Q: What does HSE06 give for RuAlAs (P4/nmm, No. 129)?
A: The elastic constant C33 is 335.4 GPa, the elastic constant C44 is 59.65 GPa, the Poisson's ratio (Hill average) is 0.273, the longitudinal speed of sound in a polycrystal is 6.055 km/s, the transverse speed of sound in a polycrystal is 3.381 km/s and the elastic Debye temperature is 447.9 K.

Task: estimate the rVV10 result for Ti2Hf3SSe9 (P3m1, No. 156).
Answer: elastic constant C33 42.25 GPa, elastic constant C44 11.64 GPa and Poisson's ratio (Hill average) 0.239

Task: estimate the PBEsol result for Al3AuMg3Si2 (P-62m, No. 189).
Answer: elastic constant C33 151.0 GPa, elastic constant C44 41.01 GPa, Poisson's ratio (Hill average) 0.268, longitudinal speed of sound in a polycrystal 5.857 km/s, transverse speed of sound in a polycrystal 3.296 km/s and elastic Debye temperature 420.6 K

Task: estimate the PBEsol result for HfSeH2 (R3m, No. 160).
Answer: elastic constant C33 258.2 GPa, elastic constant C44 57.29 GPa, Poisson's ratio (Hill average) 0.226, longitudinal speed of sound in a polycrystal 4.843 km/s, transverse speed of sound in a polycrystal 2.881 km/s and elastic Debye temperature 419.4 K

Q: What does HSE06 give for SnTa4C2P (P-6m2, No. 187)?
A: The elastic constant C33 is 353.2 GPa, the elastic constant C44 is 134.9 GPa, the Poisson's ratio (Hill average) is 0.274, the longitudinal speed of sound in a polycrystal is 5.380 km/s, the transverse speed of sound in a polycrystal is 3.000 km/s and the elastic Debye temperature is 408.0 K.

Task: estimate the PBEsol result for YSc3C2Te2 (P3m1).
Answer: elastic constant C33 185.6 GPa, elastic constant C44 75.16 GPa, Poisson's ratio (Hill average) 0.254, longitudinal speed of sound in a polycrystal 5.746 km/s, transverse speed of sound in a polycrystal 3.300 km/s and elastic Debye temperature 411.9 K

Q: What does PBEsol give for Cu3NiSc4 (P4/mmm, No. 123)?
A: The elastic constant C33 is 140.4 GPa, the elastic constant C44 is 49.12 GPa, the Poisson's ratio (Hill average) is 0.325, the longitudinal speed of sound in a polycrystal is 5.352 km/s, the transverse speed of sound in a polycrystal is 2.727 km/s and the elastic Debye temperature is 359.5 K.

Task: estimate the PBEsol result for Ga2Pd2ScLa (P-3m1, No. 164).
Answer: elastic constant C33 106.7 GPa, elastic constant C44 6.85 GPa, Drude plasma energy (mean over directions) 3.904 eV, Drude plasma energy (in the basal plane) 3.897 eV, Drude plasma energy (along c) 3.918 eV and resistivity times mean free path, ρλ (mean over directions) 15.49 10⁻¹⁶ Ω m²

Q: What does rVV10 give for WTiSSe3 (P3m1, No. 156)?
A: The elastic constant C33 is 52.21 GPa, the elastic constant C44 is 8.51 GPa and the Poisson's ratio (Hill average) is 0.280.

Task: estimate the HSE06 result for AlAu2Ag (P6_3/mmc, No. 194).
Answer: elastic constant C33 204.5 GPa, elastic constant C44 32.24 GPa, Poisson's ratio (Hill average) 0.354, longitudinal speed of sound in a polycrystal 3.643 km/s, transverse speed of sound in a polycrystal 1.730 km/s and elastic Debye temperature 221.3 K

Task: estimate the PBEsol result for BaAl2S4 (I422).
Answer: elastic constant C33 107.5 GPa, elastic constant C44 21.41 GPa, Poisson's ratio (Hill average) 0.257, longitudinal speed of sound in a polycrystal 4.594 km/s, transverse speed of sound in a polycrystal 2.627 km/s and elastic Debye temperature 298.5 K

Task: estimate the HSE06 result for ordered Sn0.5Ge0.5C3 (P3m1, No. 156).
Answer: elastic constant C33 655.2 GPa, elastic constant C44 136.0 GPa, Poisson's ratio (Hill average) 0.245, longitudinal speed of sound in a polycrystal 8.460 km/s, transverse speed of sound in a polycrystal 4.916 km/s and elastic Debye temperature 762.4 K

Task: estimate the PBEsol result for Zn2Cd3S4Te (R3m, No. 160).
Answer: elastic constant C33 106.1 GPa, elastic constant C44 17.19 GPa, Poisson's ratio (Hill average) 0.347, longitudinal speed of sound in a polycrystal 4.214 km/s, transverse speed of sound in a polycrystal 2.041 km/s and elastic Debye temperature 236.2 K

Task: estimate the HSE06 result for CaAg2InS4 (I-42m).
Answer: elastic constant C33 77.87 GPa, elastic constant C44 5.64 GPa and Poisson's ratio (Hill average) 0.374

Task: estimate the PBEsol result for Al8Nb3Y (R3m, No. 160).
Answer: elastic constant C33 208.1 GPa, elastic constant C44 94.53 GPa, Poisson's ratio (Hill average) 0.217, longitudinal speed of sound in a polycrystal 6.994 km/s, transverse speed of sound in a polycrystal 4.205 km/s and elastic Debye temperature 542.8 K

Q: What does rVV10 give for MoHfSe2Te2 (P3m1, No. 156)?
A: The elastic constant C33 is 43.23 GPa, the elastic constant C44 is 14.45 GPa and the Poisson's ratio (Hill average) is 0.245.

Task: estimate the PBEsol result for ScZr4 (I4/m).
Answer: elastic constant C33 109.9 GPa, elastic constant C44 47.57 GPa, Drude plasma energy (mean over directions) 4.562 eV, Drude plasma energy (in the basal plane) 4.502 eV, Drude plasma energy (along c) 4.679 eV and resistivity times mean free path, ρλ (mean over directions) 8.673 10⁻¹⁶ Ω m²

Task: estimate the PBEsol result for AlNb2TiC2 (P6_3/mmc, No. 194).
Answer: elastic constant C33 337.1 GPa, elastic constant C44 157.3 GPa, Poisson's ratio (Hill average) 0.227, longitudinal speed of sound in a polycrystal 7.875 km/s, transverse speed of sound in a polycrystal 4.678 km/s and elastic Debye temperature 658.7 K

Task: estimate the PBEsol result for Al2LiLu3 (P4/mmm, No. 123).
Answer: elastic constant C33 64.36 GPa, elastic constant C44 57.76 GPa, Poisson's ratio (Hill average) 0.225, longitudinal speed of sound in a polycrystal 3.632 km/s, transverse speed of sound in a polycrystal 2.165 km/s and elastic Debye temperature 256.4 K

Task: estimate the PBEsol result for AlZnNi4Zr2 (P-3m1, No. 164).
Answer: elastic constant C33 251.0 GPa, elastic constant C44 58.54 GPa, Poisson's ratio (Hill average) 0.332, longitudinal speed of sound in a polycrystal 5.712 km/s, transverse speed of sound in a polycrystal 2.867 km/s and elastic Debye temperature 395.9 K

Q: What does PBEsol give for Nb4Ti (R-3m, No. 166)?
A: The elastic constant C33 is 217.3 GPa, the elastic constant C44 is 39.68 GPa, the Drude plasma energy (mean over directions) is 5.792 eV, the Drude plasma energy (in the basal plane) is 5.931 eV, the Drude plasma energy (along c) is 5.503 eV and the resistivity times mean free path, ρλ (mean over directions) is 6.106 10⁻¹⁶ Ω m².

Task: estimate the PBEsol result for Zn2Cu2ZrSr (P-3m1, No. 164).
Answer: elastic constant C33 96.65 GPa, elastic constant C44 14.08 GPa, Drude plasma energy (mean over directions) 4.227 eV, Drude plasma energy (in the basal plane) 5.000 eV, resistivity times mean free path, ρλ (mean over directions) 13.93 10⁻¹⁶ Ω m² and resistivity times mean free path, ρλ (in the basal plane) 10.23 10⁻¹⁶ Ω m²

Q: What does SOGGA11 give for W2SrSi2C (P4/mmm, No. 123)?
A: The elastic constant C33 is 187.8 GPa, the elastic constant C44 is 87.25 GPa, the Poisson's ratio (Hill average) is 0.205, the longitudinal speed of sound in a polycrystal is 5.647 km/s, the transverse speed of sound in a polycrystal is 3.441 km/s and the elastic Debye temperature is 439.8 K.

Task: estimate the PBEsol result for AlGaAg2Se4 (I-42m, No. 121).
Answer: elastic constant C33 86.31 GPa, elastic constant C44 23.29 GPa, Poisson's ratio (Hill average) 0.365, longitudinal speed of sound in a polycrystal 3.974 km/s, transverse speed of sound in a polycrystal 1.829 km/s and elastic Debye temperature 212.2 K